DFT results

Formula & Symmetry & System & Theory & Remark & Result \\
\hline
Ag2 Au1 Sn2 & #156 & at 3 GPa & HSE06 hybrid DFT & doubtful: the cells may differ in a second way, such as a distortion that only some of them made, so their differences needn't come from the stated change & D(E) averaged from about 0.2 eV below to about 0.2 eV above E$_F$ 0.322 states/eV per atom \\
Mo6 Ta1 & #166 & (0001) biaxial strain, ε = -1% & r2SCAN meta-GGA & - & D(E) averaged from about 0.2 eV below to about 0.2 eV above E$_F$ 0.464 states/eV per atom; strain energy 4.084 meV/atom; mean biaxial stress (tension positive) -4.091 GPa \\
HfTiSe2Te2 & P-3m1 & +1.5% uniaxial strain along [11-20], other dimensions held & r2SCAN+D3(BJ) & - & D(E) averaged from about 0.2 eV below to about 0.2 eV above E$_F$ 0.407 states/eV per atom; strain energy 1.805 meV/atom; applied uniaxial stress (σ > 0 for tension) 1.477 GPa \\
rock-salt VC & - & [110], [001] shear strain component = +2.25% & TASK & - & D(E) averaged from about 0.2 eV below to about 0.2 eV above E$_F$ 0.503 states/eV per atom; Fermi-surface average of v$_F$ 5.201 10⁵ m/s \\
Al2 Ni1 & #164 & - & HSE06 hybrid DFT & - & D(E) averaged from about 0.2 eV below to about 0.2 eV above E$_F$ 0.285 states/eV per atom; Fermi-surface average of v$_F$ 8.029 10⁵ m/s \\
Al4 Ir3 Pt1 & #123 & - & HSE06 hybrid DFT & - & D(E) averaged from about 0.2 eV below to about 0.2 eV above E$_F$ 0.134 states/eV per atom \\
L12 ScRh$_3$ & - & in the unit cell of TaRh$_3$ & rVV10 & - & D(E) averaged from about 0.2 eV below to about 0.2 eV above E$_F$ 0.927 states/eV per atom; Fermi-surface average of v$_F$ 3.967 10⁵ m/s \\
Y2 Zn2 Zr3 & #160 & - & HSE06 hybrid DFT & doubtful: the average over energy may be far from the value at the Fermi level itself, and can even change the other way & D(E) averaged from about 0.2 eV below to about 0.2 eV above E$_F$ 0.336 states/eV per atom \\
H1 In1 S1 & #187 & in the unit cell of LaSH & r2SCAN meta-GGA & - & D(E) averaged from about 0.2 eV below to about 0.2 eV above E$_F$ 0.438 states/eV per atom; Fermi-surface average of v$_F$ 4.500 10⁵ m/s \\
Ag1 In1 Sr1 & #44 & - & r2SCAN meta-GGA & - & D(E) averaged from about 0.2 eV below to about 0.2 eV above E$_F$ 0.516 states/eV per atom; intraband plasma frequency ω$_p$ (isotropic average) 3.503 eV; ρ$_{0λ}$ averaged over transport directions 23.29 10⁻¹⁶ Ω m² \\
In1 Ir1 Rh1 Ta1 & #119 & in the unit cell of ZrIrRhIn & r2SCAN meta-GGA & - & D(E) averaged from about 0.2 eV below to about 0.2 eV above E$_F$ 0.738 states/eV per atom; Fermi-surface average of v$_F$ 2.455 10⁵ m/s; intraband plasma frequency ω$_p$ (isotropic average) 2.820 eV; ω$_p$ ∥ c 3.613 eV; ρ$_{0λ}$ averaged over transport directions 18.98 10⁻¹⁶ Ω m²; ab-plane ρ × λ 23.54 10⁻¹⁶ Ω m² \\
CdSn3Se4 & P4/mmm & +4.5% shear strain between [100] and [001] & DFT (PBEsol) & - & D(E) averaged from about 0.2 eV below to about 0.2 eV above E$_F$ 0.124 states/eV per atom; strain energy 2.405 meV/atom; stress in shear 0.680 GPa \\
WAs2 & C2/m & +2.4% biaxial strain in the (010) plane & WC & - & D(E) averaged from about 0.2 eV below to about 0.2 eV above E$_F$ 0.436 states/eV per atom \\
Sc4NSe3 & Cmmm & - & r2SCAN meta-GGA & - & D(E) averaged from about 0.2 eV below to about 0.2 eV above E$_F$ 0.409 states/eV per atom \\
Al3 Ir1 Pt2 & #65 & - & r2SCAN+rVV10 & - & D(E) averaged from about 0.2 eV below to about 0.2 eV above E$_F$ 0.323 states/eV per atom \\
Nb1 W3 & #40 & - & TPSS & doubtful & D(E) averaged from about 0.2 eV below to about 0.2 eV above E$_F$ 0.679 states/eV per atom \\
Au1 Ti1 Zn4 & #191 & in the unit cell of ZrAuZn$_4$ & DFT (PBEsol) & - & D(E) averaged from about 0.2 eV below to about 0.2 eV above E$_F$ 0.528 states/eV per atom; intraband plasma frequency ω$_p$ (isotropic average) 4.693 eV; free-carrier plasma energy in the ab plane 4.191 eV; ω$_p$ ∥ c 5.563 eV; ρ$_{0λ}$ averaged over transport directions 11.77 10⁻¹⁶ Ω m²; ab-plane ρ × λ 13.79 10⁻¹⁶ Ω m² \\
Nb5 Ni1 & #123 & - & HSE06 hybrid DFT & - & D(E) averaged from about 0.2 eV below to about 0.2 eV above E$_F$ 0.865 states/eV per atom \\
Cu4 In1 Sr1 & #216 & - & DFT (PBEsol) & - & D(E) averaged from about 0.2 eV below to about 0.2 eV above E$_F$ 0.455 states/eV per atom; Hill-averaged shear modulus G$_H$ 35.26 GPa; E$_{VRH}$ 93.56 GPa; C$_{11}$ 124.7 GPa; C$_{12}$ 72.52 GPa; C$_{44}$ 43.13 GPa \\
Ga2 Mg1 Ti1 & #123 & +1.6% uniaxial strain parallel to [001] & DFT-LDA & - & D(E) averaged from about 0.2 eV below to about 0.2 eV above E$_F$ 0.387 states/eV per atom; Fermi-surface average of v$_F$ 5.157 10⁵ m/s; strain energy 2.048 meV/atom; applied uniaxial stress (σ > 0 for tension) 2.538 GPa \\
Ni3Si & I4/mmm & on the lattice of Ni3Ge & r2SCAN meta-GGA & - & D(E) averaged from about 0.2 eV below to about 0.2 eV above E$_F$ 0.675 states/eV per atom; Fermi-surface average of v$_F$ 3.514 10⁵ m/s; maximum spin magnetic moment on a single atom 0.000 Bohr magnetons; intraband plasma frequency ω$_p$ (isotropic average) 5.164 eV; free-carrier plasma energy in the ab plane 4.265 eV; ω$_p$ ∥ c 6.604 eV \\
Cu1 Ni1 Pd1 Sn1 & #119 & - & HSEsol & - & D(E) averaged from about 0.2 eV below to about 0.2 eV above E$_F$ 0.289 states/eV per atom; Fermi-surface average of v$_F$ 8.989 10⁵ m/s \\
Ag1 Ba1 Zn2 & #166 & - & r2SCAN meta-GGA & - & D(E) averaged from about 0.2 eV below to about 0.2 eV above E$_F$ 0.629 states/eV per atom; Fermi-surface average of v$_F$ 5.330 10⁵ m/s; intraband plasma frequency ω$_p$ (isotropic average) 4.961 eV; free-carrier plasma energy in the ab plane 5.630 eV; ω$_p$ ∥ c 3.230 eV; ρ$_{0λ}$ averaged over transport directions 14.44 10⁻¹⁶ Ω m² \\
Ti2NiB2 & P4/mbm & - & rMS-RPBEl & - & D(E) averaged from about 0.2 eV below to about 0.2 eV above E$_F$ 0.581 states/eV per atom \\